First-principles data

Q: What does r²SCAN give for TaPd2Pt (space group I-4m2)?
A: The colour CIELAB (L*) is 77, the colour CIELAB (a*) is 1, the colour CIELAB (b*) is -2 and the colour CIELAB (C*) is 3.

Q: What does r2SCAN+rVV10 give for Y4C2Se (space group R-3m)?
A: The colour CIELAB (L*) is 63, the colour CIELAB (a*) is 2, the colour CIELAB (b*) is -3 and the colour CIELAB (C*) is 3.

Task: estimate the r²SCAN result for Pd8SnGe2 (space group Immm).
Answer: colour CIELAB (L*) 82, colour CIELAB (a*) -1, colour CIELAB (b*) 5 and colour CIELAB (C*) 5

Task: estimate the r²SCAN result for Mo2Ru5SiB2 (space group P4/mbm).
Answer: colour CIELAB (L*) 79, colour CIELAB (a*) 1, colour CIELAB (b*) 2 and colour CIELAB (C*) 2

Q: What does r²SCAN give for Sr3In2Ga3 (space group Cmcm)?
A: The colour CIELAB (L*) is 81, the colour CIELAB (a*) is -2, the colour CIELAB (b*) is -2 and the colour CIELAB (C*) is 3.

Task: estimate the r²SCAN result for SrZrPd2 (space group P4/mmm).
Answer: colour CIELAB (L*) 77, colour CIELAB (a*) 0.00, colour CIELAB (b*) 10 and colour CIELAB (C*) 10

Task: estimate the r2SCAN+rVV10 result for CeScSb (space group I4/mmm).
Answer: colour CIELAB (L*) 64, colour CIELAB (a*) 1, colour CIELAB (b*) -9 and colour CIELAB (C*) 9

Task: estimate the r²SCAN result for BaZn2In (space group R3m).
Answer: colour CIELAB (L*) 71, colour CIELAB (a*) 14, colour CIELAB (b*) -7 and colour CIELAB (C*) 16

Q: What does r²SCAN give for Cu6Au5Sb (space group Immm)?
A: The colour CIELAB (L*) is 85, the colour CIELAB (a*) is 2, the colour CIELAB (b*) is 7 and the colour CIELAB (C*) is 7.

Q: What does r²SCAN give for Zr2Cr4Si5 (space group Ibam)?
A: The colour CIELAB (L*) is 76, the colour CIELAB (a*) is 1, the colour CIELAB (b*) is 2 and the colour CIELAB (C*) is 2.

Q: What does r²SCAN give for Ca3Ga2Sn4 (space group C2/m)?
A: The colour CIELAB (L*) is 79, the colour CIELAB (a*) is 0.00, the colour CIELAB (b*) is -5 and the colour CIELAB (C*) is 5.

Task: estimate the r²SCAN result for SrMgAu4Al2 (space group R-3m).
Answer: colour CIELAB (L*) 87, colour CIELAB (a*) 4, colour CIELAB (b*) 5 and colour CIELAB (C*) 6